DFT results

At the r2SCAN meta-GGA level, K migration by the vacancy mechanism in RuTi (Pm-3m) (on Ti's site, paired with a vacancy of Ti) (remark: this method missed its lab check; may not be converged with the cell's size; an upper bound) shows a Q at fixed vacancy concentration of 2.48 eV.
At the r2SCAN meta-GGA level, the defect pair of silicon and off-center chlorine, each replacing one ruthenium atom, in hexagonal Ru (ruthenium) (P6_3/mmc, no. 194) (96-site supercell, pair separation 3.61 Å, lattice-site separation 3.79 Å, 2 common host neighbors, Cl coordinated by 3 Ru) (remark: this method missed its lab check on indium's pairs in Cu and Ag; may include binding to the vacancy beside Cl; the interaction reaches far, so further shells and periodic images may matter) shows an E_bind (> 0 attractive, < 0 repulsive) of -0.079 eV.
According to r2SCAN+rVV10, the reaction O-H* + MoO2Cl2 → O-MoO2Cl* + HCl (first ligand exchange) on hydroxylated monoclinic HfO2(-111) surface bearing 2.3 terminal OH, 2.3 bridging OH and 2.3 H2O per nm² (slab area 1.31 nm² per cell) (remark: not checked against measurements; includes a rearrangement of the surface; other bonds change too) has an E_ads before reaction (negative = bound) of -2.32 eV.
At the r2SCAN meta-GGA level, I bound to the Ti vacancy in orthorhombic TiSi2 (titanium disilicide) (Cmcm, no. 63) (remark: not checked against measurements; the lowest interstitial has a host atom off its site, which may take a high barrier to reach; the small cell strains the interstitial, raising its energy) shows a base-10 logarithm of the number of vacancies per host atom needed to bind half of the iodine atoms at 100 °C of -43.2, a base-10 logarithm of the number of vacancies per host atom needed to bind half of the iodine atoms at 400 °C of -24.2 and a base-10 logarithm of the number of vacancies per host atom needed to bind half of the iodine atoms at 800 °C of -15.3.
At the rev-vdW-DF2//r2SCAN+rVV10 level, the reaction Br(g) → Br(surface) on initially bare InP(110), after adsorbing 12.2 Br per nm² (1.47 nm² cell) (remark: r2SCAN+rVV10 missed its lab check on metals; a rebuilt layer, which a real surface needn't reach) shows a mean energy of reaction for building up this coverage from zero of -2.52 eV.
At the ωB97M-V/SMD//B3LYP-D4 level, Si(OH)F2–GeH3 in an aqueous environment (prior to attack on the bond marked by the dash) shows a Wiberg bond index of the Si–Ge bond to the leaving group of 0.93, a partial charge on the central Si from IAO population analysis of 1.66 e, an IAO partial charge of the leaving germanium atom of 0.19 e, a HOMO level of -10.792 eV and a LUMO energy level (E_LUMO, potentially a diffuse state) of 0.798 eV.
At the r2SCAN+rVV10 level, a free-standing wurtzite (P6_3mc) GaN(0001) slab with 6 cation layers (2×2 surface unit cell (35 Å²) with 4 each of OH⁻ and H⁺ adsorbed on the positive and negative sides, respectively) (remark: not checked against measurements; the relaxation didn't fully converge) shows a bulk-normalized polar displacement at the slab center (component along the bulk polarization) of 109 %, an abs. IP polar displacement, cations vs. anions, film center of 0.000 angstrom and an out-of-plane cation displacement relative to the anions at the slab centre (towards the positive face) of 0.699 angstrom.
According to rev-vdW-DF2, the band of the O-H stretch of OH bonded to Si (one mode per cell) at the reacting site after the step O-HfCl3* + HCOOH → O-HfCl2(O2CH)* + HCl (earlier: HfCl4 binds at O-H and loses Cl as HCl) on (101) surface of α-cristobalite SiO2 with 4.9 Q³ silanols/nm² (supercell cross-section 1.6 nm²) (remark: the product may have lower forms) has a mean bond distance of the stretching bonds of 0.973 angstrom.
According to r2SCAN with half a core hole, an O atom (neighbours Ga at 1.84 Å (which has 4 O), In at 2.19 Å (5 O), In at 2.44 Å (5 O), In at 2.44 Å (6 O); 2.33 Å from the defect) at an O vacancy (charge 0; the missing O was bonded to 2 In and 2 Ga; nearest metals Ga at 1.6 Å, In at 2.1 Å, Ga at 2.2 Å, In at 2.4 Å and Ga at 3.4 Å) in amorphous In-Ga oxide (In:Ga = 2:1) (remark: such values missed their lab check; a learned potential made the glass; the structure isn't a minimum in HSE06) has an O K-edge absorption onset shift relative to the same atom without the defect of -0.41 eV and an O K-edge absorption centroid shift relative to the same atom without the defect of -0.30 eV.
According to r2SCAN meta-GGA, the Sc(Zr)–Sc(Zr) complex in monoclinic zirconia (charge 0, atom: O with 1 O at 1.48 Å and 2 Sc at 2.10 to 2.26 Å, 2.1 Å from the defect) has a QTAIM atomic charge of O in the ground state of -0.70 e and a Δq_Bader(O) relative to the pristine bulk of 0.60 e.
At the r2SCAN meta-GGA level, an O atom (bonded to 2 In and 1 Ga; 2.84 Å from the defect) at interstitial H (charge -1; as H on metal; nearest metals Zn at 1.7 Å, In at 1.8 Å, Ga at 2.8 Å, In at 3.3 Å and In at 3.4 Å) in amorphous oxide with a metal composition of In:Ga:Zn = 4:1:1 (remark: not checked against measurements; a learned potential made the glass; usually not the lowest form at this charge; without the cell's charged background, about 0.2 eV higher per unit of positive charge; with the core hole its sign may differ) shows an O 1s XPS binding energy shift (initial-state approximation) referenced to the mean of all O sites in the defect-free film of -0.20 eV and an initial-state chemical shift of the O 1s XPS binding energy from the same atom's defect-free value of -0.09 eV.
At the DD-PBE0 on HSE06 geometries level, Zn(Ti) in anatase titanium dioxide (charge -1, spin 1/2, about C2v symmetry, nucleus: O with 3 Ti at 1.92 to 1.99 Å, 2.7 Å from the atom with the most spin, mean of 4 alike) (remark: this charge is never the stable one) shows an isotropic ¹⁷O HFCC of -8.73 MHz, an anisotropic ¹⁷O hyperfine coupling constant b (A∥ = a + 2b) of -7.21 MHz, a ¹⁷O C_Q of -1.12 MHz and a spin density integrated over the atom's Voronoi cell of 0.042 electrons.
According to ωB97M-V/SMD//B3LYP-D4 with no outer waters, the aqueous conversion of [WOCl2(OH)2(H2O)]⁻ (distorted octahedral, doublet) to [WOCl2(OH)2]⁻ (trigonal bipyramidal, doublet) (balanced with H2O(l)) (remark: not checked against measurements) has a ΔG⦵ at 25 °C of 3.3 kJ/mol.
At the r2SCAN+rVV10 level, a Ge dangling bond (backed by three Ge) near the interface of HfO2 on Ge(001) (0.7 Å into the Ge from interface 2, the lower (001) face of Ge against HfO2, total charge 0, reaction: Ge-H + HF → Ge-F + H2) (remark: one path at one site in one model; an end point may not be fully relaxed; not checked against measurements) shows a final-state energy minus the summed energies of the separate neutral passivated site and gas-phase HF molecule of -0.71 eV and a reaction energy from isolated reactants to isolated products of -0.62 eV.
At the PW6B95-D3(BJ)//ωB97X-D3(BJ) level, the gas-phase protolysis Ti(NH2)CpCl2 + NH3 → Ti(NH2)2CpCl + HCl (remark: the same calculation in ωB97M-V missed its lab check on activation energies) shows an enthalpy change at 298 K from the separated reactants to the singlet activated complex of step 2 of 2 of 67.4 kJ/mol.
According to HSE06 on r2SCAN geometries, an O atom (bonded to 1 In and 2 Ga; 2.74 Å from the defect) at interstitial H (charge +1; as a hydroxyl; nearest metals Ga at 2.2 Å, Ga at 2.5 Å, In at 2.6 Å, Ga at 2.8 Å and Ga at 3.0 Å) in amorphous In-Ga oxide (In:Ga = 1:5) (remark: such values missed their lab check; a learned potential made the glass) has an oxygen-17 quadrupolar coupling C_Q of 5.56 MHz.